According to r2SCAN+rVV10, Ba5Sb2P (space group Pnma) has a volume per atom of 40 Å^3/atom.
At the revTPSS level, half-Heusler CoHfSb (space group F-43m) shows a volume per atom of 18 Å^3/atom.
At the r2SCAN+rVV10 level, ReLa6I10 (space group P-1) shows a volume per atom of 42 Å^3/atom.
At the r2SCAN level, Bi5Ge2O12 (space group C2/m) shows a volume per atom of 14 Å^3/atom.